DFT results

r²SCAN+rVV10 run on BeSnN2 [Pna2_1, #33] finished: calculated least direct gap = 1.79 eV
HSE06 run on Sn2V3S6 [R-3, #148] finished: calculated least direct gap = 1.69 eV
HSE06 run on K2Ge2Te3 [P2_13, #198] finished: calculated least direct gap = 2.25 eV, calculated band gap with spin-orbit coupling = 2.11 eV
r²SCAN+U+rVV10 run on Sn2VO6 [Amm2, #38] finished: calculated least direct gap = 1.04 eV
r²SCAN+rVV10 run on YbYI5 [P-3, #147] finished: calculated least direct gap = 0.21 eV
HSE06 run on Ca3AsP [Pnma] finished: calculated least direct gap = 1.52 eV
HSE06 run on Al6TeO12 [R-3, #148] finished: calculated least direct gap = 5.09 eV, density = 4.76 g/cm³, energy above competing phases = 52 meV/atom
r²SCAN+rVV10 run on In2HfGeTe6 [C2, #5] finished: calculated least direct gap = 0.23 eV
r²SCANh run on Mg2TaN3 [Fddd, #70] finished: calculated least direct gap = 2.18 eV, calculated band gap with spin-orbit coupling = 2.15 eV, density = 7.28 g/cm³, energy above competing phases = -216 meV/atom
HSE06 run on lanthanum yttrium oxide (LaYO3) [Cm, #8] finished: calculated least direct gap = 5.28 eV, calculated band gap with spin-orbit coupling = 5.06 eV
HSE06 run on Zn2SiO4 [R-3] finished: calculated least direct gap = 4.78 eV, density = 4.22 g/cm³, energy above competing phases = -42 meV/atom [measured: band gap = 5.4 eV (willemite), density = 4 g/cm³ (willemite, specific gravity of mineral)]
HSE06 run on Fr2SbH [Pnma, #62] finished: calculated least direct gap = 1.41 eV
r²SCAN run on aragonite (calcium carbonate) finished: calculated least direct gap = 4.90 eV
HSE06 run on AgBr [F-43m] finished: calculated least direct gap = 2.42 eV [measured: AgBr (phase not stated): smallest direct gap = 4.44 eV (4.2 K, exciton peak plus binding energy, optical absorption)]
r²SCAN+rVV10 run on Zn2GaSbN4 [P2_1/c, #14] finished: calculated least direct gap = 1.13 eV
r²SCAN run on GaAlBN3 [Pmm2] finished: calculated least direct gap = 2.39 eV